Simulation summary

Within r²SCAN, Vac_Ba^{×} (4-fold site) in Au2Ba3 (#148) (30-site supercell, μ_Ba at the Ba-rich limit) (remark: doubtful: it includes the strain energy of another functional's geometry) is found to have a defect formation enthalpy ΔH_f of 1.05 eV.

PdNi2CoGe2Si2 (#6) was studied in LAK (remark: doubtful: it includes the strain energy of another functional's geometry), where its enthalpy of mixing ΔH_mix from the Pm end members CoNi3Ge2Si2 and CoPd3Ge2Si2 equals 18.41 meV atom⁻¹.

The (100) face of theta-iron carbide (t_film = 7.5 Å) was studied in SevenNet-0 (machine-learned potential), where its surface formation energy equals 2.89 J/m2.

Within vdW-DF-cx, In_Au in Sn3CuAu2 (#167) (25% In doping) is found to have a N(E) within ~0.4 eV of E_F of 0.387 states/eV per atom.

A (11-20) film of MgAl (about 9 Å thick ({110} on the underlying cubic axes), with Zn for the outermost Mg) was studied in GGA-PBE, where its E_vac − E_F equals 4.22 eV.

P substituting for As in Na3AsSe3 (P213) (1 in 4) was studied in PET-OMat-S (machine-learned potential), where its substitutional energy equals 0.11 eV.

The (100) face of NiBaS2 (#129) (t_film = 8.7 Å) was studied in GGA-PBE, where its N(E) within ~0.2 eV of E_F equals 0.681 states/eV per atom.

MgSb2O6 (magnesium antimonate) (#136) was studied in SevenNet-l3i5 (machine-learned potential), where its G_VRH equals 92.80 GPa, its polycrystalline Young's modulus (Hill) equals 233.7 GPa, its stiffness matrix element C11 equals 218.6 GPa, its stiffness matrix element C12 equals 129.5 GPa, its stiffness matrix element C13 equals 106.1 GPa and its stiffness matrix element C33 equals 351.9 GPa.